r2SCAN+rVV10 run on initially bare NiSi(010), in the setting Pnma, whose b is the shortest axis, after adsorbing 10.6 O per nm², 1.13 nm² cell (remark: a rebuilt layer, which a real surface needn't reach; from a provisional projection; the starting surface has a lower form) finished: mean ICOHP of the intact Si–Ni back bonds before modification, for surface Si bonded to 3 O of the added atoms = -1.89 eV, average Si-Ni back-bond ICOHP after surface modification (unbroken bonds, surface Si with 3 added O) = -1.87 eV